Crystal & Symmetry & System & Method & Remark & Result \\
\hline
hexagonal Mo$_{2}$Ir$_{3}$Rh$_{3}$ & P$\bar{6}$m2, hexagonal & Cu-on-Ir substitution, 1 in 9 & r²SCAN & - & density of states within about 0.4 eV of the Fermi level 0.732 states/eV per atom \\
tetragonal VMo$_{4}$Ir$_{5}$ & P4/mmm, tetragonal & (110) surface, 7.7 Å film & r²SCAN & - & surface energy 3.33 J/m2 \\
Al3N2P & Cm & neutral P vacancy (site 1 of 2), 36-atom cell, from the pure elements & HSE & doubtful: it includes the strain energy of another functional's geometry & formation energy 2.04 eV \\
tetragonal BaSr$_{2}$Ca$_{3}$ & P4/mmm, tetragonal & (110) surface, 13.0 Å film & v2-sregTM & doubtful: the cells may differ in a second way, such as a distortion that only some of them made, so their differences needn't come from the stated change & work function 2.65 eV \\
monoclinic Ga$_{5}$Al$_{7}$ & C2/m, monoclinic & neutral Ga vacancy (next to 10 Al and 2 Ga), 36-atom cell, Al-rich & PET-OMAD-S (machine-learned potential) & - & formation energy 0.54 eV \\
monoclinic NaAuS$_{2}$O$_{8}$ & P2$_{1}$/c, monoclinic & neutral S-on-Au antisite, 48-atom cell & r2SCAN+rVV10 & - & computed widest gap near the Fermi level 2.565 eV; computed gap between filled and empty levels 1.444 eV \\
Zn2InAsN4 & Pmn21 & - & PET-MAD-S 1.6 (machine-learned potential) & - & shear modulus (Hill average) 77.51 GPa; Young's modulus (Hill average) 200.1 GPa; highest zone-centre vibration of the computed cell 767.3 cm⁻¹; Poisson's ratio (Hill average) 0.291; longitudinal speed of sound in a polycrystal 6.446 km/s; transverse speed of sound in a polycrystal 3.500 km/s \\
tetragonal Ti$_{3}$Te$_{2}$ & I4/mmm, tetragonal & neutral Ti vacancy (10-fold site), 45-atom cell, Ti-rich & r2SCAN+rVV10 & - & formation energy 2.48 eV \\
monoclinic SrLaCuTe$_{3}$ & P2$_{1}$/m, monoclinic & - & HSE & - & formation energy -1.47 eV/atom \\
SrAg2SeTe & P3m1 & (11-20) surface, 9.0 Å film & HSE & - & surface energy 0.38 J/m2 \\
rhombohedral Sc$_{2}$AsS & R$\bar{3}$m, rhombohedral & (11$\bar{2}$0) surface, 13.1 Å film & DFT-LDA & - & density of states within about 0.2 eV of the Fermi level 0.534 states/eV per atom \\
orthorhombic Mn$_{3}$ReAu$_{4}$Ga$_{8}$ & Fmm2, orthorhombic & - & GGA-PBEsol & - & density of states within about 0.4 eV of the Fermi level 0.466 states/eV per atom; spin polarisation near the Fermi level -15.14 %; largest spin moment on one atom 2.901 μB; energy of mixing from MnAuGa2 and ReAuGa2 in the Pmma structure -11.49 meV/atom \\
RuO2 & C2/m & (100) surface, 13.8 Å film & r²SCAN & - & mean distance to the nearest neighbour 1.922 Å; distance between the film's outermost nuclei 13.24 Å; shortest distance between two atoms 1.885 Å \\
rhombohedral Ti$_{2}$AgAl$_{3}$ & R$\bar{3}$m, rhombohedral & - & r²SCAN & doubtful & largest spin moment on one atom 0.854 μB \\
tetragonal Fe$_{6}$Co$_{2}$PtNi & P4mm, tetragonal & Al-on-Fe substitution (next to 8 Fe), 8.33% Al & optPBE-vdW & - & density of states within about 0.4 eV of the Fermi level 0.874 states/eV per atom; spin polarisation near the Fermi level -51.95 %; net spin moment of the cell 36.59 μB; largest spin moment on one atom 2.761 μB \\
1T-HfS$_{2}$ & P$\bar{3}$m1, trigonal & Cr-on-Hf substitution, 1 in 9 & r2SCAN+rVV10 & doubtful: the moment doesn't fit the electron count, so bands are partly filled on this k-mesh & net spin moment of the cell 2.893 μB; largest spin moment on one atom 2.844 μB \\